At the HSE03 level, half-Heusler ScAuSn shows a calculated band gap of 0.2 eV.
At the PBEsol level, IrAg$_2$CuAl$_2$ (space group P-4m2, tetragonal) (pressure: 12 GPa) shows a calculated band gap of 0.0 eV.